Computed values

Task: estimate the rev-vdW-DF2 result for the dissociation of adsorbed AlH(CH3)2 into adsorbed Al(CH3)2 and H on CH2CHCH2-precovered Al/Rh-terminated RhAl(110) (3.0 CH2CHCH2/nm²) (1.01 nm² of surface per periodic cell) (remark: this method missed its lab check on clean surfaces' barriers; the clean surface's value is doubtful).
Answer: ΔΔE_TS (covered − clean, each vs. gas phase) 0.15 eV